DFT results

| Formula | Theory | Remark | Ir-C distance in the transition state (breaking bond) [Å] | C-H distance in the transition state (forming bond) [Å] | Magnitude of the transition state's imaginary frequency (rigid slab) [cm-1] | Net Bader charge on the adsorbate in the transition state [e] | Zero-point correction to the forward barrier [eV] |
|---|---|---|---|---|---|---|---|
| reaction of adsorbed Ir(CH2CHCH2) with adsorbed H to give adsorbed Ir and adsorbed CH3CHCH2 on the (100) surface of iridium | rev-vdW-DF2 | the saddle is only one stage's, and another may be higher; DFT didn't follow the whole path; an earlier saddle may be higher | 2.71 | 1.45 | 832 | -0.17 | -0.03 |